Crystal  Space group  Case  Functional  Remark  Electron effective mass m* [m_e]
AgSc5Se8  I-4, tetragonal  -  vdW-DF2  -  1.19
ordered Ge0.125Si0.875  Cm, monoclinic  under biaxial strain of -0.8% in the (010) plane  DFT (r2SCAN)  -  0.26
PtBaP6  C2/m, monoclinic  -  vdW-DF  doubtful  0.36
La2YIn3S6  C2/m  +0.75% biaxial strain in the (010) plane  WC  -  0.77
LiTiNO  Pmmn  -  DFT (r2SCAN)  doubtful  0.91
CsLaS2  R-3m  -0.8% biaxial strain in the (11-20) plane  DFT (r2SCAN)  doubtful  0.57
ZnMg2O3  I4/mmm, tetragonal  under biaxial strain of -0.5% in the (100) plane  mBJ  -  0.39
Pt4AsN7  R3, rhombohedral  -  DFT (r2SCAN)  doubtful: the gap is so narrow that the bands may be inverted  0.25
ordered Bi2S0.5Se0.5Te2  Cm, monoclinic  -  optB88-vdW  -  0.13
C4H12Br6O4Ta2  P-1, triclinic  at p = 1.5 GPa  rVV10  doubtful  4.05
YNaGe2S4  P2/m  -  DFT-PBEsol  -  0.55
GaNaPH  P6_3mc, hexagonal  -  DFT-PBEsol  -  0.32
BeMnTe2  I-42d  -  DFT-PBEsol  doubtful: two programs disagree under PBEsol  1.37
ordered In0.2Ga0.2Al0.6P  R3m, rhombohedral  -  DFT (LDA)  -  0.35
Mg3BeS2Se2  R3m, rhombohedral  under biaxial strain of -1.5% in the (10-10) plane  hybrid DFT (HSE06)  -  0.26
Cd5MgS6  C222, orthorhombic  -  BEEF-vdW  -  0.16